First-principles data

According to HISS, the point defect V_Pd^0 (next to 4 As) in monoclinic zirconium palladium nickel arsenide (Zr3Pd3NiAs4) (space group Pm) (33-site supercell) has a mean density of states in a window of roughly ±0.4 eV centred on EF of 0.139 states/eV per atom.
According to AM05, MoNi3 (space group P63/mmc) has a mean density of states in a window of roughly ±0.4 eV centred on EF of 1.089 states/eV per atom.
According to r2SCAN+SOC, the point defect Sc_Te^0 in trigonal scandium rhodium telluride (Sc6RhTe2) (space group P31m) (27-site supercell) has a mean density of states in a window of roughly ±0.4 eV centred on EF of 0.925 states/eV per atom.
According to rVV10, Sn substituting for In in Ge2BiInTe5 (space group P3m1) (1 in 4) has a mean density of states in a window of roughly ±0.4 eV centred on EF of 0.326 states/eV per atom.
At the r2SCAN+rVV10 level, the point defect V_Ni^0 (site 2 of 4) in monoclinic Ni4AuAgIn6 intermetallic (space group P2/m) (36-site supercell) shows a mean density of states in a window of roughly ±0.4 eV centred on EF of 0.445 states/eV per atom.
According to rVV10, I substituting for Br in AuSe6Br2 (space group P-1) (1 in 6) (remark: doubtful: the average over energy may be far from the value at the Fermi level itself, and can even change the other way) has a mean density of states in a window of roughly ±0.4 eV centred on EF of 0.339 states/eV per atom.
At the HSE06 level, the point defect Cl_O in hexagonal La5Si3O (space group P63/mcm) (substituted fraction x = 1/4) shows a mean density of states in a window of roughly ±0.4 eV centred on EF of 0.475 states/eV per atom.
At the PBEsol level, the point defect Pt_Au (site 2 of 3) in monoclinic Au3Cu intermetallic (space group C2/m) (substituted fraction x = 1/24) shows a mean density of states in a window of roughly ±0.4 eV centred on EF of 0.300 states/eV per atom.
At the r2SCAN+rVV10 level, hexagonal manganese zinc nitride (Mn4ZnN3) (space group P63/mmc) shows a mean density of states in a window of roughly ±0.4 eV centred on EF of 0.489 states/eV per atom, an electron spin polarization in an energy window around EF of 8.21 % and a maximum local spin moment of 3.489 μB.
According to r2SCAN, the point defect V_In^0 in hexagonal Au2InGa2 intermetallic (space group P63/mmc) (30-site supercell) has a mean density of states in a window of roughly ±0.4 eV centred on EF of 0.366 states/eV per atom.
According to PBEsol, orthorhombic In6NPSb4 (space group Pmm2) has a mean density of states in a window of roughly ±0.4 eV centred on EF of 0.133 states/eV per atom.
According to PBEsol, cubic Nb6MnAl intermetallic (space group Pm-3) has a mean density of states in a window of roughly ±0.4 eV centred on EF of 0.768 states/eV per atom.
At the r2SCAN level, a sheet of RuTlOCl4 shows a mean density of states in a window of roughly ±0.4 eV centred on EF of 0.433 states/eV per atom.
According to BEEF-vdW, In10Sn4Bi (space group I4/m) (remark: doubtful) has a mean density of states in a window of roughly ±0.4 eV centred on EF of 0.457 states/eV per atom.
At the OFR2 level, Se substituting for Te (site 1 of 3) in Sc4STe5 (space group P-1) (1 in 15) shows a mean density of states in a window of roughly ±0.4 eV centred on EF of 0.229 states/eV per atom.
At the HSE12s level, the point defect Li_Ag (next to 3 In and 6 Sr) in trigonal SrAgIn intermetallic (space group P31m) (substituted fraction x = 1/9) shows a mean density of states in a window of roughly ±0.4 eV centred on EF of 0.521 states/eV per atom.
At the PBEsol level, the point defect V_Al^0 in hexagonal Ta2PdAl3 intermetallic (space group P63/mmc) (36-site supercell) shows a mean density of states in a window of roughly ±0.4 eV centred on EF of 0.537 states/eV per atom.
At the HISS level, the point defect V_Ti^0 (site 3 of 3) in orthorhombic Ti5In6 intermetallic (space group Immm) (33-site supercell) shows a mean density of states in a window of roughly ±0.4 eV centred on EF of 0.473 states/eV per atom.
At the HSE06 level, trigonal Pt2NiCu9 intermetallic (space group P-3m1) shows a mean density of states in a window of roughly ±0.4 eV centred on EF of 0.289 states/eV per atom.
At the PBEsol level, monoclinic Pt2Ag3 intermetallic (space group P2/m) shows a mean density of states in a window of roughly ±0.4 eV centred on EF of 0.498 states/eV per atom.
According to HSE06, ZrNi4Cu (space group F-43m) has a mean density of states in a window of roughly ±0.4 eV centred on EF of 0.399 states/eV per atom.
At the LDA level, Ag substituting for Mg in MgTiFe4 (space group F-43m) (1 in 4) (remark: doubtful) shows a mean density of states in a window of roughly ±0.4 eV centred on EF of 1.017 states/eV per atom, an electron spin polarization in an energy window around EF of -5.48 %, a net spin magnetization integrated over the cell of 22.68 μB and a maximum local spin moment of 1.637 μB.
According to HISS, the point defect V_Y^0 in cubic YAg5 intermetallic (space group F-43m) (24-site supercell) has a mean density of states in a window of roughly ±0.4 eV centred on EF of 0.399 states/eV per atom.
At the HSEsol level, the point defect V_Al^0 (site 1 of 3) in tetragonal Sr2Pt3PdAl4 intermetallic (space group P-4m2) (30-site supercell) shows a mean density of states in a window of roughly ±0.4 eV centred on EF of 0.374 states/eV per atom.